DFT results

amorphous Al2O3 with 7.2 OH per nm², reaction OH* + Hacac → acac* + H2O (Hacac = acetylacetone (enol)), 1.11 nm² cell, gas at 10 Pa
functional: transition-state theory on r2SCAN+rVV10
remark: this method missed its lab check on sticking probabilities; one patch of a glass that a learned potential made; other bonds change too; the slab has a lower form
log10 of the reverse rate constant in s⁻¹ (250 °C): 9.9

surface reaction IrCl(CO)₃(ads) + Zn(C₂H₅)(ads) → Zn(C₂H₅)Cl(ads) + Ir(CO)₃(ads) on Ir(111)
functional: rev-vdW-DF2
remark: this method puts whole depositions too far uphill; a bond is so stretched that an adsorbate may be little more than its pieces
reaction energy (each species adsorbed separately): 0.04 eV